DFT results

| formula | system | method | remark | result |
|---|---|---|---|---|
| 5-layer stack of H-MoTe2 in AbA CaC AbA BcB CaC stacking | registry given bottom first, anions in caps | rev-vdW-DF2 | not checked against measurements; sensitive to the choice of valence shells | binding energy per pair of adjacent layers 22.83 meV/Å^2 |
| parallel bilayer of WS2 on MoS2 sliding from AbA BcB to AbA CaC stacking | site order bottom to top, uppercase = anion, coherently strained layers | optB86b-vdW | not checked against measurements; this method probably binds layers somewhat too strongly | interlayer binding energy for AbA CaC stacking 24.95 meV/Å^2; interlayer sliding barrier starting from the AbA CaC configuration 15.44 meV per unit cell; interlayer sliding barrier per unit area starting from the AbA CaC configuration 1.780 meV/Å^2; energy barrier to interlayer sliding away from AbA BcB stacking order 14.53 meV per unit cell |
| WSe2 6-layer with stacking sequence AbA/BcB/CaC/BcB/AbA/BcB | registry given bottom first, anions in caps | r²SCAN+rVV10 | not checked against measurements | binding energy per pair of adjacent layers 21.92 meV/Å^2 |
| bilayer of MoSiGeN4 (N-Ge-N-Mo-N-Si-N from the bottom) on MoSi2N4 sliding from AbBcBbA BcCaCcB to AbBcBbA CaAbAaC stacking | site order bottom to top, uppercase = anion, coherently strained layers | optB86b-vdW | not checked against measurements; this method probably binds layers somewhat too strongly | interlayer binding energy (in AbBcBbA BcCaCcB stacking) 26.44 meV/Å²; sliding barrier (out of AbBcBbA BcCaCcB stacking) 14.60 meV per unit cell; sliding barrier per area (out of AbBcBbA BcCaCcB stacking) 1.968 meV/Å²; sliding barrier (out of AbBcBbA CaAbAaC stacking) 9.87 meV per unit cell |
| 0°-aligned SnS2-on-HfS2 heterobilayer shifting laterally from AbC AbC to AbC BcA registry | site order bottom to top, uppercase = anion, coherently strained layers | optB86b-vdW | not checked against measurements; this method probably binds layers somewhat too strongly | interlayer binding energy in AbC AbC stacking 20.86 meV/Å^2; barrier for layer sliding away from the AbC AbC registry 22.49 meV per unit cell; sliding barrier normalized by interface area, out of AbC AbC stacking 1.961 meV/Å^2; interlayer sliding barrier out of the AbC BcA stacking 7.07 meV per unit cell |
| 5L WS2 with AbA/CaC/BcB/CaC/AbA stacking | registry given bottom first, anions in caps | rev-vdW-DF2 | not checked against measurements; this method probably binds layers somewhat too strongly | binding energy per pair of adjacent layers 22.54 meV/Å^2 |
| a bilayer of HfSSe (S-Hf-Se from the bottom) sliding from AbC AcB to AbC BaC stacking | sites lettered from the bottom, anions in capitals | optB86b-vdW | not checked against measurements; sensitive to the choice of valence shells | interlayer binding energy density in AbC BaC stacking 20.95 meV/Å^2; interlayer sliding energy barrier Eb from AbC BaC stacking order 14.18 meV per unit cell; sliding barrier per unit area out of AbC BaC stacking 1.216 meV/Å^2; interlayer sliding energy barrier Eb from AbC AcB stacking order 10.24 meV per unit cell; maximum lateral shear stress between the layers, starting from AbC BaC stacking 271 MPa |
| 5-layer stack of BN in Ab Bc Ca Ab Bc stacking | registry given bottom first, anions in caps | rev-vdW-DF2 | not checked against measurements; this method probably binds layers somewhat too strongly | binding energy per pair of adjacent layers 21.30 meV/Å^2 |
| 2L MoS2 (R-type, AbA BcB → AbA CaC sliding) | registry given bottom first, anions in caps | optB86b-vdW | not checked against measurements; this method probably binds layers somewhat too strongly | interlayer binding energy 25.02 meV/Å^2; interlayer slip barrier 15.43 meV per unit cell; energy barrier per unit area for interlayer sliding 1.783 meV/Å^2 |
| bilayer of WSiGeN4 (N-Ge-N-W-N-Si-N from the bottom) on WSi2N4 sliding from AbBcBbA BcCaCcB to AbBcBbA CaAbAaC stacking | site order bottom to top, uppercase = anion, coherently strained layers | optB86b-vdW | not checked against measurements; this method probably binds layers somewhat too strongly | interlayer binding energy (in AbBcBbA BcCaCcB stacking) 27.02 meV/Å²; sliding barrier (out of AbBcBbA BcCaCcB stacking) 14.91 meV per unit cell; sliding barrier per area (out of AbBcBbA BcCaCcB stacking) 2.003 meV/Å²; sliding barrier (out of AbBcBbA CaAbAaC stacking) 10.02 meV per unit cell |
| two α-In2Se3-type In2S3 layers, the upper one fourfold side down and the lower one fourfold side up, sliding from AcBbA BcCaB to AcBbA CaAbC stacking | biaxial strain ε = -4%, site order: bottom to top, uppercase = anion | LDA | not checked against measurements; a layer's own planes slip at some shifts, so it may keep its form only by symmetry; the LDA lacks long-range dispersion | interlayer binding energy 8.88 meV/Å^2 |
| a bilayer of GaSe-type Ga2SSe (S-Ga-Ga-Se from the bottom) on GaS sliding from AbbA BccB to AbbA CaaC stacking | sites lettered from the bottom, anions in capitals, strained to a common lattice | rev-vdW-DF2 | not checked against measurements; sensitive to the choice of valence shells | interlayer binding energy (in AbbA BccB stacking) 15.67 meV/Å²; sliding barrier (out of AbbA BccB stacking) 14.46 meV per unit cell; sliding barrier per area (out of AbbA BccB stacking) 1.257 meV/Å²; sliding barrier (out of AbbA CaaC stacking) 14.21 meV per unit cell; peak interlayer shear stress (out of AbbA BccB stacking) 300 MPa |